First-principles data

1. Y-Co-Pb compound Y<sub>12</sub>Co<sub>6</sub>Pb (space group Im-3): r2SCAN meta-GGA electrons per atom (filled shells, Pb 6p) 3.3, band centre from the Fermi level (filled shells, Pb 6p) -2.02 eV
2. Zr<sub>3</sub>SiC (space group Cmcm): r2SCAN meta-GGA electrons outside the atoms per formula unit 0.02
3. ZrTi7Co5 (space group Imm2): r2SCAN meta-GGA mean Bader basin volume (Zr) 17.0 Å³, mean Bader basin volume (Ti) 12.4 Å³, mean Bader basin volume (Co) 17.1 Å³
4. BaNd2Mn2O7 (space group I4/mmm): r²SCAN+U bulk modulus 158 GPa